Simulation summary

* adsorbate-free β-Si3N4(0001), Pt atom (in C8H12Pt; bonded to 3 C, and to N of the surface) of reacted Pt(MeCp)Me3 (split into C9H15Pt (on N and Si) and H (on N)), coverage = 0.67/nm2: r2SCAN ΔSCF on r2SCAN+rVV10 geometries (remark: not checked against measurements; the surface is metastable, as it has a lower form; other products may be lower; less sure for a transition metal in a compound) core-level Pt 4f7/2 binding-energy shift (relative to Pt bonded to 8 C in gaseous Pt(MeCp)Me3) -0.07 eV, initial-state part of the Pt 4f7/2 shift (relative to Pt bonded to 8 C in gaseous Pt(MeCp)Me3) 1.27 eV, final-state (screening) part of the Pt 4f7/2 shift (relative to Pt bonded to 8 C in gaseous Pt(MeCp)Me3) -1.34 eV